First-principles data

Compound; Symmetry; Functional; Result
triclinic Zn4SeS3F4; #1; PBEsol; "VRH shear modulus G 9.87 GPa; Young's modulus (Voigt–Reuss–Hill average) 24.46 GPa; max. Γ phonon freq. (computed cell) 504.9 cm⁻¹; ZnSeF–ZnSF mixing energy (C2 endmembers as reference) 2.448 meV per atom; polycrystalline Poisson's ratio ν (Hill average) 0.239; speed of sound (longitudinal, polycrystalline) 2.861 km s⁻¹"
CdZn6Se7; R3m; PET-OMAD-S (machine-learned potential); "VRH shear modulus G 25.50 GPa; Young's modulus (Voigt–Reuss–Hill average) 67.04 GPa; stiffness matrix element C11 99.74 GPa; stiffness matrix element C12 42.62 GPa; stiffness matrix element C13 36.57 GPa; stiffness matrix element C33 111.2 GPa"